Simulation summary

Sr3ZnN in R-3m, #166 was studied in PBEsol, where its DOS within ~0.4 eV of E_F equals 0.758 states/eV per atom.
A (110)-oriented surface of Zr4Zn3Al in P4/mmm, #123 (10.8 Å slab) was studied in r²SCAN, where its surface energy equals 1.7 J/m2.
Within PBEsol, Sr5Ca3Si4 in Pm is found to have a calculated maximum gap around the Fermi energy of 0.302 eV and a calculated HOMO-LUMO energy gap ΔE_HL of 0.302 eV.
La8Ga6AlTl in Fmm2, #42 was studied in vdW-DF-cx (remark: doubtful: it includes the strain energy of another functional's geometry), where its energy of mixing ΔE_mix (reference states: La4Ga3Al and La4Ga3Tl, both in space group Pmm2) equals 1.611 meV per atom.
Within PBEsol+DMFT, a vanadium-on-Zn substitution in spinel zinc gallate (1 in every 4 substituted) is found to have a highest long-lived on-site d-electron moment in the paramagnetic (PM) phase of 2.883 μB and a largest instantaneous d-shell magnetic moment of 2.956 μB.
Within SevenNet-l3i5 (machine-learned potential), a (101)-oriented surface of Y2ScCu3 in P4/mmm, #123 (15.9 Å slab) is found to have a surface energy of 1.1 J/m2.
A (100)-oriented surface of SrTeF6 in C2/m, #12 (8.9 Å slab) was studied in PBEsol, where its ⟨d_NN⟩ equals 2.074 Å, its film thickness (nucleus to nucleus) equals 8.283 Å and its minimum nearest-neighbour distance equals 1.890 Å.
Within r²SCAN, a Br-on-S substitution (Br(S)) in Rh3Bi2S2 in I213, #199 (1 in every 8 substituted) is found to have a DOS within ~0.4 eV of E_F of 0.482 states/eV per atom.
Within r2SCAN+rVV10, a Mg-on-Ag substitution (Mg(Ag)) in CsAgTeS3 in P21/c, #14 (1 in every 4 substituted) (remark: doubtful) is found to have a total spin moment per cell of 1 μB.
PtAg4Cu3 in Pmmm, #47 was studied in r2SCAN+SOC (remark: doubtful: it includes the strain energy of another functional's geometry), where its E_f equals 0.1 eV atom⁻¹.
Within PBEsol, BaMg5Ga2 in Immm is found to have a calculated bandgap energy of 0.0 eV.
Within r²SCAN, a (101)-oriented surface of BaFe2Si2 in I4/mmm, #139 (3.8 Å slab) (remark: doubtful: the reference from which the result counts may be unsound) is found to have a surface energy of 1.1 J/m2.
Within LDA+U, RbH4VO2F4 in C2/c is found to have a largest atomic spin magnetic moment of 1.847 μB.
Within AM05, VMnFeCo in F-43m, #216 (remark: doubtful) is found to have a magnetization M of 1.2 Bohr magnetons per atom.
Hf3NbMo2N6 in R3 was studied in PBEsol, where its DOS within ~0.4 eV of E_F equals 0.270 states/eV per atom.
Within HSE06, a (11-20)-oriented surface of RbK2Bi in P-6m2, #187 (15.4 Å slab) is found to have an E_vac − E_CBM of 2.5 eV.
In3Al2N2P3 in R3m, #160 was studied in PBEsol, where its lowest zone-center optical phonon frequency (negative if imaginary) equals 39.40 cm-1.
Within TASK, SnCdSTe in Pmmn is found to have a DOS within ~0.4 eV of E_F of 0.085 states/eV per atom.
Within vdW-DF-cx, a Re-on-Mn substitution (Re(Mn)) in MnPdCu4 in F-43m, #216 (1 in every 4 substituted) (remark: doubtful: it includes the strain energy of another functional's geometry) is found to have a substitution energy of 1.2 eV.
A Zn-on-Ag substitution (Zn(Ag)) in Ni3AgCu2Sn2 in P-4m2, #115 (1 in every 4 substituted) was studied in r2SCAN+SOC, where its DOS within ~0.4 eV of E_F equals 0.487 states/eV per atom.
A Cd-on-Ag substitution (Cd(Ag)) in CrAg3Se4 in P-43m, #215 (1 in every 12 substituted) was studied in r²SCAN, where its unit cell dimension a equals 6.229 Å, its avg. dopant–NN distance (4 neighbors) equals 2.637 Å and its change in cell volume per atom equals 0.917 %.
Within TM, Se substituting for Br in K2RuBr6 in Fm-3m (1 in 24) (remark: doubtful: it includes the strain energy of another functional's geometry) is found to have a substitution energy of 1.2 eV.
Within r²SCAN, a neutral In-on-Hf antisite (next to 2 Hf, 2 In and 10 Zn) in Hf2Zn3In in Fmmm (36-atom cell, from the pure elements) is found to have a defect formation energy of 1.3 eV.
Within r²SCAN, a neutral As-on-P antisite (As(P)) (site 1 of 2) in Al4P3As in Pmm2, #25 (32-atom supercell, referenced to the pure elements) is found to have a defect formation energy of 0.2 eV.